PBEsol predicts that Mo3Rh (space group Pm-3n) has a density of 10.84 g/cm³, a mean distance to the nearest neighbour of 2.537 Å, a lattice constant a of 4.929 Å and a mean distance from the Mo site to its 14 nearest neighbours of 2.864 Å.
TPSS gives BAl₂P₂As (space group P3m1, no. 156) (remark: doubtful: it includes the strain energy of another functional's geometry) a formation energy of -0.30 eV/atom.
rSCAN predicts that ZnHgSSe (space group P2/m, no. 10) has a density of states within about 0.2 eV of the Fermi level of 0.259 states/eV per atom.
PET-OMat-S (machine-learned potential) gives CrIr4Rh2Pd (space group P-4m2) a lowest optical phonon at the zone centre (negative if imaginary) of 81.35 cm⁻¹.
PET-OMat-S (machine-learned potential) predicts that magnesium tin mercury selenide (MgSn₂HgSe₄) (space group Imma, no. 74) (Imma ordering, 46% unlike pairs) has an energy relative to the P2/m order of 0.268 meV/atom.
r2SCAN predicts that rock-salt KBr (space group Fm-3m, no. 225) (+1.5% uniaxial deformation along [111]) has a calculated smallest direct gap of 5.070 eV. Experimentally, unstrained KBr (Fm-3m) has a band gap of 7.4 eV.
PBEsol gives Hf₆MnAsP (space group P-6, no. 174) (ferromagnetically ordered) a density of states within about 0.4 eV of the Fermi level of 0.804 states/eV per atom and a spin polarisation near the Fermi level of 0.10 %.
HSE06 gives lithium nitride (LiN₃) (space group R-3m, no. 166) a calculated band gap of 4.89 eV.
r2SCAN+rVV10 gives W₂Re₂S₇Se (space group P3m1, no. 156) (under 2 GPa pressure) a density of states within about 0.4 eV of the Fermi level of 0.451 states/eV per atom.
SOGGA predicts that intermetallic Hf₄Cu₃ (space group I4/mmm, no. 139) has a formation energy of -0.15 eV/atom.
PBEsol predicts that intermetallic Cs₄CdZnSn₂ (space group C2/m, no. 12) has a bulk modulus of 12 GPa.
r2SCAN predicts that Hg₂Cd₂S₃Se (space group P4/mmm, no. 123) has a calculated band gap of 0.00 eV.
SevenNet-0 (machine-learned potential) predicts that Zr8Co2N (space group C2/m) has a volume of 18.9 Å³/atom.
PET-OMat-S (machine-learned potential) predicts that Ga₄P₃N (space group Pm-3m, no. 221) has a longitudinal speed of sound in a polycrystal of 5.626 km/s, a transverse speed of sound in a polycrystal of 2.912 km/s and an elastic Debye temperature of 389.4 K.
PBEsol+DMFT gives Ba₂CoPO₆ (space group Fm-3m, no. 225) (lattice parameters set to Sr₂CoPO₆ values) a largest lasting moment of a d shell in the paramagnet of 3.725 μB and a largest instantaneous moment of a d shell of 3.756 μB.
PBEsol+DMFT gives intermetallic Mn₃FeCo₂ (space group P4/mmm, no. 123) a largest lasting moment of a d shell in the paramagnet of 3.088 μB and a largest instantaneous moment of a d shell of 3.358 μB.
r2SCAN gives intermetallic Hf₃Rh₅ (space group Pbam, no. 55) a calculated band gap of 0.00 eV.
PBEsol+SOC gives barium iron tin oxide (Ba₃FeSn₂O₉) (space group P-3m1, no. 164) a density of states within about 0.4 eV of the Fermi level of 0.148 states/eV per atom, a largest spin moment on one atom of 3.198 μB and a largest orbital moment on one atom, in size of 0.014 μB.
r2SCAN predicts that intermetallic VRh₃ (space group P6₃/mmc, no. 194) has a formation energy of -0.42 eV/atom.
r2SCAN+D3(BJ) gives 1T-TiS₂ a bulk modulus of 44 GPa. Measurements on it find a bulk modulus of 45.9 GPa.
PET-MAD-S 1.6 (machine-learned potential) predicts that intermetallic MoWPt₄ (space group C2/m, no. 12) has a shear modulus (Hill average) of 136.2 GPa, a Young's modulus (Hill average) of 347.6 GPa, a Poisson's ratio (Hill average) of 0.276, a longitudinal speed of sound in a polycrystal of 4.773 km/s, a transverse speed of sound in a polycrystal of 2.653 km/s and an elastic Debye temperature of 355.4 K.
PBEsol predicts that RaAg₂SiS₄ (space group I222, no. 23) (shear strain of +3.6% between the [010] and [001] directions) has a mean electron effective mass of 0.25 m_e.
HSE06 gives intermetallic Pt₅Ni₂ (space group I4/mmm, no. 139) (+1.5% uniaxial deformation along [110], cell otherwise fixed) (remark: doubtful: the cells may be in different spin or electronic states, so their differences needn't come from the stated change) a net magnetic moment of 0.57 μB/atom.
HSE06 gives niobium gallium nitride (Nb₃GaN) (space group Cmcm, no. 63) a formation energy of -0.82 eV/atom.